Simulation summary

Formula; Space group; System; Method; Remark; Result
NbZrO4; P-4m2; N substituting for O (next to 2 Zr), 1 in 16; DFT (PBE); doubtful; average DOS within approximately ±0.4 eV of the Fermi level 0.389 states/eV per atom
ordered TiSi0.75Ge0.25; Fmmm, orthorhombic; Al substituting for Ge (Al_Ge), 1 in 4; vdW-DF-cx; -; average DOS within approximately ±0.4 eV of the Fermi level 0.608 states/eV per atom
layered LiTiO2; -; -; DFT (PBEsol); -; average DOS within approximately ±0.4 eV of the Fermi level 0.401 states/eV per atom
Hf4C3N; Pm-3m, cubic; Y substituting for Hf (Y_Hf) (next to 4 C and 2 N), 25% Y; LDA+SOC; -; average DOS within approximately ±0.4 eV of the Fermi level 0.147 states/eV per atom
Si7C; P-43m, cubic; -; revTPSS; -; average DOS within approximately ±0.4 eV of the Fermi level 0.091 states/eV per atom
Mn2Fe3Ni7; Fmmm; Ag substituting for Ni (next to 4 Fe, 4 Mn and 4 Ni), 7.14% Ag; DFT (r2SCAN); -; "average DOS within approximately ±0.4 eV of the Fermi level 0.629 states/eV per atom; spin polarization P close to the Fermi level -55.12 %; total spin magnetic moment of the cell 43.06 Bohr magnetons; largest local spin magnetic moment μ_spin 3.613 Bohr magnetons"
δ-HfN; -; neutral H in an interstitial position (H_i), 32-atom cell; TPSS; -; average DOS within approximately ±0.4 eV of the Fermi level 0.277 states/eV per atom
CoMg2Zn2O5; Imm2; -; DFT (PBE); doubtful; "average DOS within approximately ±0.4 eV of the Fermi level 0.306 states/eV per atom; spin polarization P close to the Fermi level -84.97 %"
ordered Sn0.4Ge0.2Si0.4; Imm2, orthorhombic; -; r²SCAN+SOC; -; average DOS within approximately ±0.4 eV of the Fermi level 0.076 states/eV per atom
Cu3Au-type MnZn3; -; neutral H in an interstitial position (H_i), 32-atom cell; DFT (PBE); not the ground state; "average DOS within approximately ±0.4 eV of the Fermi level 0.525 states/eV per atom; spin polarization P close to the Fermi level -26.61 %; total spin magnetic moment of the cell 21.46 Bohr magnetons; largest local spin magnetic moment μ_spin 2.969 Bohr magnetons"
Nb2VTiN4; P-3m1, trigonal; -; DFT (PBE); -; average DOS within approximately ±0.4 eV of the Fermi level 0.538 states/eV per atom
RuCoAl2; P4/mmm, tetragonal; -; DFT (r2SCAN); -; average DOS within approximately ±0.4 eV of the Fermi level 0.523 states/eV per atom
Ti2CSn MAX phase; P63/mmc, hexagonal; Ge substituting for Sn (Ge_Sn), under +1.6% of biaxial strain in the (0001) plane (on the ordered crystal's own axes), 1 in 8; r²SCAN+D3(BJ)+SOC; -; average DOS within approximately ±0.4 eV of the Fermi level 0.463 states/eV per atom
Ta3Ti; Fm-3m, cubic; -; DFT (r2SCAN); -; "average DOS within approximately ±0.4 eV of the Fermi level 1.508 states/eV per atom; mixing energy relative to Ta and Ti in the Im-3m structure 24.05 meV atom⁻¹"
Cu2Ag4GaSn; Amm2, orthorhombic; -; DFT (r2SCAN); -; average DOS within approximately ±0.4 eV of the Fermi level 0.289 states/eV per atom
ReBiO4; Cmcm; -; TPSS; doubtful; average DOS within approximately ±0.4 eV of the Fermi level 0.234 states/eV per atom
KHgSb; P-6m2, hexagonal; -; revPBE+D3(BJ); -; average DOS within approximately ±0.4 eV of the Fermi level 0.086 states/eV per atom
Fe3Co2Ni; P4/mmm, tetragonal; Pt substituting for Fe (Pt_Fe) (next to 4 Co, 6 Fe and 4 Ni), 16.7% Pt; AM05; -; "average DOS within approximately ±0.4 eV of the Fermi level 0.957 states/eV per atom; spin polarization P close to the Fermi level -53.16 %; total spin magnetic moment of the cell 21.81 Bohr magnetons; largest local spin magnetic moment μ_spin 2.942 Bohr magnetons"
Ta; Im-3m, cubic; -; optB86b-vdW; -; average DOS within approximately ±0.4 eV of the Fermi level 1.297 states/eV per atom
TiFe; Pm-3m, cubic; Ru substituting for Fe (Ru_Fe), 1 in 16; DFT (r2SCAN); -; average DOS within approximately ±0.4 eV of the Fermi level 0.266 states/eV per atom
W2CuAl5; P4/mmm; In substituting for Al (next to 6 Al, 2 Cu and 4 W), 1 in 20; DFT (PBE); -; average DOS within approximately ±0.4 eV of the Fermi level 0.165 states/eV per atom
ordered Ta0.5Nb0.5N; P-6m2, hexagonal; neutral Ta-on-Nb antisite defect (Ta_Nb), 36-atom cell; DFT (PBE); -; average DOS within approximately ±0.4 eV of the Fermi level 0.082 states/eV per atom
CaRhO3; Cmcm, orthorhombic; -; DFT (r2SCAN); -; "average DOS within approximately ±0.4 eV of the Fermi level 0.294 states/eV per atom; spin polarization P close to the Fermi level -71.14 %; largest local spin magnetic moment μ_spin 0.583 Bohr magnetons"
Ga2AlPSb2; P3m1; neutral Al vacancy, 24-atom cell; TPSS; -; average DOS within approximately ±0.4 eV of the Fermi level 0.301 states/eV per atom